DFT results

| crystal | space group | case | theory | remark | result |
|---|---|---|---|---|---|
| beta-NiS | - | (11-20) face, film thickness 4.7 Å | optB86b-vdW | - | WF 5.29 eV |
| SnZrC2 | P3m1 | - | PBE0 | - | calculated widest gap in the density of states around EF 1.750 eV; calculated E_LUMO − E_HOMO 1.750 eV |
| NbSi3C4 | P3m1 | - | MACE-MPA-0 (machine-learned potential) | - | bulk modulus B 171 GPa |
| rock-salt VC | - | - | LDA | - | D(E) averaged from about 0.4 eV below to about 0.4 eV above EF 0.580 states/eV per atom |
| CrCsF4 | P-62m | - | PBEsol | - | highest spin magnetic moment among all atomic sites 2.282 μB |
| Hg2Th | P63/mmc | - | r2SCAN | - | enthalpy of formation -0.37 eV/atom |
| Ba4ZrTi3O12 | Im-3m | - | r²SCAN+D3(BJ)-ATM | doubtful: the cell and its end members may not have kept one structure | alloy formation enthalpy from the Pm-3m parent compounds BaTiO3 and BaZrO3 5.965 meV per atom |
| Ta2W2S3Te4Se | P3m1 | - | rVV10 | - | enthalpy of formation -0.42 eV/atom |
| WO3 | P4/nmm | W(i)[0] center, 32-atom supercell, O-rich conditions | LDA | doubtful: it includes the strain energy of another functional's geometry | E_form 13.28 eV |
| ZrHfN2 | P4/mmm | - | PBE | - | mean atomic volume 11.9 A^3/atom |
| Ga3BP3Sb | Pmm2 | N(P) center (site 3 of 3), 1 out of 12 | LDA | - | substitution energy 0.42 eV |
| AlGa2As3 | Imm2 | (010) face, film thickness 12.1 Å | PBEsol | - | VBM depth below vacuum 5.12 eV |